DFT results

Task: estimate the a calculation of effective masses (r2SCAN on HSE06's structure, without spin-orbit coupling) result for Li5Al3Si2P2 (P4_2/nmc).
Answer: lowest hole effective mass in any crystal direction 0.34 m_0, highest hole effective mass in any crystal direction 1.34 m_0, splitting between the top two valence bands at the VBM 0.00 eV, smallest splitting between the lowest and next conduction bands near the conduction band minimum 0.00 eV, minimum energy spacing between the highest and second-highest valence bands near the band edge 0.00 eV and energy separation between the CBM and the opposite-spin conduction band edge 0.00 eV

Task: estimate the a calculation of effective masses (r2SCAN on HSE06+D3's structure, without spin-orbit coupling) result for AuGaS3 (Pmma).
Answer: lowest hole effective mass in any crystal direction 0.51 m_0, highest hole effective mass in any crystal direction 4.87 m_0, splitting between the top two valence bands at the VBM 0.60 eV, smallest splitting between the lowest and next conduction bands near the conduction band minimum 0.69 eV, minimum energy spacing between the highest and second-highest valence bands near the band edge 0.51 eV and energy separation between the CBM and the opposite-spin conduction band edge 0.00 eV

Q: What does r2SCAN+U give for Na2MnI2Br2 (Cmmm)?
A: The lowest hole effective mass in any crystal direction is 0.34 m_0 and the splitting between the top two valence bands at the VBM is 0.62 eV.

Task: estimate the r²SCAN result for Ruddlesden-Popper Sr2SnO4 (I4/mmm).
Answer: lowest hole effective mass in any crystal direction 0.97 m_0, highest hole effective mass in any crystal direction 2.59 m_0, hole density-of-states effective mass 3.30 m_0, splitting between the top two valence bands at the VBM 0.39 eV, minimum energy spacing between the highest and second-highest valence bands near the band edge 0.23 eV and depth of the highest opposite-spin valence state below the valence band maximum 0.00 eV